Simulation summary

orthorhombic ZrBrCl₂ in Amm2 / r2SCAN+rVV10 / b-axis electron effective mass 1.3 mₑ / conduction-band effective mass along c 2.7 mₑ / effective electron mass in the a direction 6.1 mₑ
NaCeAu2P2 in P-3m1 / DFT (r2SCAN) / ρλ figure of merit along the worst transport axis 217 ×10⁻¹⁶ Ω m² / spin polarization P of the electric current -28 %
Hf2FeCoRh2Al2 in P-4m2 / DFT (r2SCAN) / bulk modulus K 191 GPa
trigonal AgIrNa₂H₆ in P-3m1 / DFT (r2SCAN) / CBM effective mass 0.53 mₑ
RhPtAl2 in P4/mmm / DFT (r2SCAN) / volume per atom 13.8 Å3/atom
orthorhombic PtSr₃Sb₂ in Pnma / r2SCAN+rVV10 / E_form -1.16 eV atom⁻¹
trigonal Bi₂Ge₂S₅ in P-3m1 / r2SCAN+rVV10 / bulk modulus K 42 GPa
monoclinic Cs₆Br₃ClF₂ in C2/m / r2SCAN+rVV10 / electron DOS effective mass 0.39 mₑ / effective DOS Nc (T = 300 K) 6.2e+18 cm⁻³ / energy offset of the second conduction band from the first 1.14 eV / hole effective mass 8.7 mₑ / mdh* 8.6 mₑ / NV (300 K) 6.3e+20 cm⁻³
Ti6C2N in P42/mnm / DFT (r2SCAN) / mean imaginary part of the interband dielectric function from 800 to 2500 nm 21
LaMnC2 in Cc / DFT (r2SCAN) / La-5d N(EF) per eV per La atom 0.49 / La-4f N(EF) per eV per La atom 0.063 / Mn-3d N(EF) per eV per Mn atom 0.41 / C-2p N(EF) per eV per C atom 0.13
orthorhombic Y₂Se₂S in Immm / r2SCAN+rVV10 / electron DOS effective mass 0.57 mₑ / effective DOS Nc (T = 300 K) 1.1e+19 cm⁻³ / energy offset of the second conduction band from the first 1.74 eV / hole effective mass 0.50 mₑ / mdh* 0.60 mₑ / NV (300 K) 1.2e+19 cm⁻³
trigonal Zn₆MgSr₂ in P-3m1 / DFT (r2SCAN) / volume per atom 21.5 Å3/atom
orthorhombic AlCu₁₄Si in Amm2 / DFT (r2SCAN) / Bader partial charge averaged over Cu sites -0.10 e / Bader partial charge averaged over Al sites 1.79 e / Bader partial charge averaged over Si sites -0.40 e
Mg2Ir2Zn3 in C2/m / DFT (r2SCAN) / real dielectric function ε1(633 nm) -8.8 / imaginary relative permittivity (2nk) at 633 nm 18
orthorhombic In₃CsF₁₀ in Pmma / hybrid DFT (HSE06) / computed Eg 6.07 eV
monoclinic GdSbO₄ in P2₁/c / r2SCAN shifted to the HSE06 gap / direct-transition absorption onset at α = 1 × 10⁴ cm⁻¹ 4.44 eV / computed onset energy in excess of the band gap Eg 0.18 eV / direct-transition absorption onset at α = 10 × 10⁴ cm⁻¹ 5.32 eV / direct optical absorption coefficient α at λ = 589 nm 0.00 per μm / ideal solar conversion efficiency of a 0.5 micron thick PV cell without phonon-assisted absorption 0.0 %